Calculated properties

crystal, symmetry, system, method, remark, result
Ca1 O4 Te1, #88, -, PBEsol+D3(BJ), doubtful, directional harmonic mean hole mass ⟨1/mh*⟩⁻¹ 1.925 m0
Al2 S2 Se3, #8, on the lattice of Ga2Se3S2, r2SCAN, doubtful, directional harmonic mean hole mass ⟨1/mh*⟩⁻¹ 2.873 m0
C7H6N2, P21, at 1 GPa, r2SCAN+D3(BJ), doubtful, directional harmonic mean hole mass ⟨1/mh*⟩⁻¹ 5.451 m0
O2 Si1, #9, +4.5% shear strain between [010] and [001], HSE06, doubtful, directional harmonic mean hole mass ⟨1/mh*⟩⁻¹ 2.006 m0
Ag2 B2 S1 Se3, #1, P1 order with 50% unlike pairs, PBEsol, -, directional harmonic mean hole mass ⟨1/mh*⟩⁻¹ 0.361 m0; configurational energy relative to the ordered C2 structure containing 50% unlike pairs 1.907 meV per atom
H6 N4 Ni1 O4, #12, at 2 GPa, r2SCAN+rVV10, doubtful, directional harmonic mean hole mass ⟨1/mh*⟩⁻¹ 7.202 m0
Al6 As1 N1 P4, #156, -, TM, -, directional harmonic mean hole mass ⟨1/mh*⟩⁻¹ 0.362 m0
Hg1 Mg1 S4 Zn2, #82, -, r2SCAN, -, directional harmonic mean hole mass ⟨1/mh*⟩⁻¹ 0.431 m0
Na2AuGaF6, C2/m, -, PBEsol, doubtful, directional harmonic mean hole mass ⟨1/mh*⟩⁻¹ 4.798 m0
Cl2 Rb1, #139, +3% biaxial strain in the (110) plane, HISS, doubtful, directional harmonic mean hole mass ⟨1/mh*⟩⁻¹ 1.853 m0
C₂₄H₂₀Si, #114, "+1% biaxial strain in the (110) plane, other dimensions held", r2SCAN+D3(BJ), -, directional harmonic mean hole mass ⟨1/mh*⟩⁻¹ 2.795 m0; energy relative to the unstrained structure 0.150 meV per atom; half-trace of the in-plane stress tensor (compression negative) 0.310 GPa
Bi1 Cs1 Te2, #160, -, r2SCAN, doubtful, directional harmonic mean hole mass ⟨1/mh*⟩⁻¹ 1.860 m0
Ga2 O7 Si2, #12, -, r2SCAN, -, directional harmonic mean hole mass ⟨1/mh*⟩⁻¹ 1.622 m0; VRH shear modulus G 41.32 GPa; Hill-averaged Young's modulus 115.6 GPa; Poisson's ratio (Hill) 0.399; longitudinal sound speed in the polycrystalline material 7.425 km/s
AgInSe2, P42/m, +0.5% uniaxial strain along [100], HLE17, -, directional harmonic mean hole mass ⟨1/mh*⟩⁻¹ 1.687 m0
C1 O2, #136, at 0.5 GPa, PBEsol+D3(BJ), doubtful, directional harmonic mean hole mass ⟨1/mh*⟩⁻¹ 3.102 m0
As1 F1 S3, #7, -, r2SCAN+D3(BJ), -, directional harmonic mean hole mass ⟨1/mh*⟩⁻¹ 0.552 m0